First-principles data

According to ωB97M-V//ωB97X-D3(BJ), the gas-phase reaction Al(CH3CH(CH3)O)(CH3)2 + Si(OH)2(OSiH3)2 → Al(OSi(OH)(OSiH3)2)(CH3)2 + CH3CH(CH3)OH (second reactant: a molecular model of a geminal silanol; surface modeled: silica) (remark: not checked against measurements; the pair has a much lower bound form, so the molecule may stay on the site instead; the new group bends back onto the metal, which a surface may not allow) has a reaction enthalpy at 298 K of -39.2 kJ/mol, a Gibbs energy of reaction at 100 °C and 1 bar of -27.2 kJ/mol, a Gibbs energy of reaction at 200 °C and 1 bar of -24.4 kJ/mol, a Gibbs energy of reaction at 300 °C and 1 bar of -21.6 kJ/mol and a Gibbs energy of reaction at 400 °C and 1 bar of -18.8 kJ/mol.

According to r2SCAN ΔSCF on r2SCAN+rVV10 geometries, a Hf atom (in C9H24HfN3; bonded to 3 N, and to 3 O of the surface) of the adsorbed product of the step O-H* + Hf(NEtMe)4 → O-Hf(NEtMe)3* + HNEtMe on hydroxylated α-Al$_2$O$_3$(0001) surface with 15.3 bridging OH groups per nm² (coverage 0.73 per nm²) (remark: not checked against measurements; the product may have lower forms; less sure for a transition metal in a compound) has a core-level Hf 4f7/2 binding-energy shift (relative to Hf bonded to 4 N in gaseous Hf(NEtMe)4) of -0.75 eV and an initial-state part of the Hf 4f7/2 shift (relative to Hf bonded to 4 N in gaseous Hf(NEtMe)4) of -0.10 eV.